DFT results

- AuNbZr2 (space group P4/mmm): PBEsol+DMFT largest lasting magnetic moment of any d shell in the paramagnetic regime 0.163 Bohr magnetons, maximum equal-time d-shell moment 1.758 Bohr magnetons, ratio of the quasiparticle effective mass to the band mass 1.049
- Al3PdTi2 (space group R-3m): PBEsol+DMFT largest lasting magnetic moment of any d shell in the paramagnetic regime 0.485 Bohr magnetons, maximum equal-time d-shell moment 1.703 Bohr magnetons, ratio of the quasiparticle effective mass to the band mass 1.369
- Al2ZnV (space group I-4m2): PBEsol+DMFT largest lasting magnetic moment of any d shell in the paramagnetic regime 0.500 Bohr magnetons, maximum equal-time d-shell moment 1.981 Bohr magnetons, ratio of the quasiparticle effective mass to the band mass 1.440
- PdP2 (space group C2/c), -2.4% uniaxial strain along [001]: PBEsol+DMFT largest lasting magnetic moment of any d shell in the paramagnetic regime 0.015 Bohr magnetons, maximum equal-time d-shell moment 0.769 Bohr magnetons
- B2 GaCo, +6.75% shear strain between [001] and [110]: PBEsol+DMFT largest lasting magnetic moment of any d shell in the paramagnetic regime 0.200 Bohr magnetons, maximum equal-time d-shell moment 1.369 Bohr magnetons, ratio of the quasiparticle effective mass to the band mass 1.472
- NiTaB4 (space group Cmmm): PBEsol+DMFT largest lasting magnetic moment of any d shell in the paramagnetic regime 0.073 Bohr magnetons, maximum equal-time d-shell moment 1.056 Bohr magnetons, ratio of the quasiparticle effective mass to the band mass 1.098
- Ni4CaO8 (space group R-3m), +1.5% biaxial strain in the (0001) plane, other dimensions held: PBEsol+DMFT largest lasting magnetic moment of any d shell in the paramagnetic regime 1.783 Bohr magnetons, maximum equal-time d-shell moment 1.849 Bohr magnetons
- NiPtB2 (space group I-4m2), at 4.5 GPa: PBEsol+DMFT largest lasting magnetic moment of any d shell in the paramagnetic regime 0.039 Bohr magnetons, maximum equal-time d-shell moment 1.029 Bohr magnetons, ratio of the quasiparticle effective mass to the band mass 1.098
- SnTaV2 (space group Cmcm): PBEsol+DMFT largest lasting magnetic moment of any d shell in the paramagnetic regime 0.411 Bohr magnetons, maximum equal-time d-shell moment 1.943 Bohr magnetons, ratio of the quasiparticle effective mass to the band mass 1.462
- Sn2AgAuPd (space group P3m1), on the lattice of PdAuCuSn2: PBEsol+DMFT largest lasting magnetic moment of any d shell in the paramagnetic regime 0.000 Bohr magnetons, maximum equal-time d-shell moment 0.676 Bohr magnetons, ratio of the quasiparticle effective mass to the band mass 1.004
- NbS2 (space group R-3m): PBEsol+DMFT largest lasting magnetic moment of any d shell in the paramagnetic regime 0.155 Bohr magnetons, maximum equal-time d-shell moment 1.676 Bohr magnetons, ratio of the quasiparticle effective mass to the band mass 1.113
- defect chalcopyrite Ga2MnS4, -1.5% biaxial strain in the (001) plane: PBEsol+DMFT largest lasting magnetic moment of any d shell in the paramagnetic regime 4.775 Bohr magnetons, maximum equal-time d-shell moment 4.799 Bohr magnetons
- Ni2YGe2 (space group Fmmm): PBEsol+DMFT largest lasting magnetic moment of any d shell in the paramagnetic regime 0.080 Bohr magnetons, maximum equal-time d-shell moment 0.986 Bohr magnetons, ratio of the quasiparticle effective mass to the band mass 1.217
- NbTa5CN2 (space group P3m1): PBEsol+DMFT largest lasting magnetic moment of any d shell in the paramagnetic regime 0.073 Bohr magnetons, maximum equal-time d-shell moment 1.687 Bohr magnetons, ratio of the quasiparticle effective mass to the band mass 1.019
- VGe2 (space group Fddd): PBEsol+DMFT largest lasting magnetic moment of any d shell in the paramagnetic regime 0.349 Bohr magnetons, maximum equal-time d-shell moment 1.921 Bohr magnetons, ratio of the quasiparticle effective mass to the band mass 1.325
- AlNi2Pd (space group P4/mmm), -0.5% uniaxial strain along [001]: PBEsol+DMFT largest lasting magnetic moment of any d shell in the paramagnetic regime 0.231 Bohr magnetons, maximum equal-time d-shell moment 1.008 Bohr magnetons, ratio of the quasiparticle effective mass to the band mass 1.856
- V3Se2 (space group I4/mmm), on the lattice of V3S2: PBEsol+DMFT largest lasting magnetic moment of any d shell in the paramagnetic regime 0.188 Bohr magnetons, maximum equal-time d-shell moment 1.863 Bohr magnetons, ratio of the quasiparticle effective mass to the band mass 1.253
- Nb3C2 (space group P4/mbm): PBEsol+DMFT largest lasting magnetic moment of any d shell in the paramagnetic regime 0.077 Bohr magnetons, maximum equal-time d-shell moment 1.679 Bohr magnetons, ratio of the quasiparticle effective mass to the band mass 1.066
- NbO (space group Pm-3m), +0.5% uniaxial strain along [111]: PBEsol+DMFT largest lasting magnetic moment of any d shell in the paramagnetic regime 0.095 Bohr magnetons, maximum equal-time d-shell moment 1.582 Bohr magnetons, ratio of the quasiparticle effective mass to the band mass 1.133
- V2Zr3CN4 (space group P3m1): PBEsol+DMFT largest lasting magnetic moment of any d shell in the paramagnetic regime 0.277 Bohr magnetons, maximum equal-time d-shell moment 1.713 Bohr magnetons, ratio of the quasiparticle effective mass to the band mass 1.148
- NbBaP2O8 (space group C2/m), +0.75% uniaxial strain along [100]: PBEsol+DMFT largest lasting magnetic moment of any d shell in the paramagnetic regime 0.934 Bohr magnetons, maximum equal-time d-shell moment 1.488 Bohr magnetons
- Mg3Pt6Co2Ni (space group C2/m): PBEsol+DMFT largest lasting magnetic moment of any d shell in the paramagnetic regime 1.566 Bohr magnetons, maximum equal-time d-shell moment 1.877 Bohr magnetons, ratio of the quasiparticle effective mass to the band mass 3.401
- SrMn2Sb2 (space group P-3m1), -1% biaxial strain in the (0001) plane: PBEsol+DMFT (remark: not the ground state) largest lasting magnetic moment of any d shell in the paramagnetic regime 3.629 Bohr magnetons, maximum equal-time d-shell moment 3.758 Bohr magnetons
- Au2Pt3PdHf2 (space group C222): PBEsol+DMFT largest lasting magnetic moment of any d shell in the paramagnetic regime 0.012 Bohr magnetons, maximum equal-time d-shell moment 0.755 Bohr magnetons, ratio of the quasiparticle effective mass to the band mass 1.002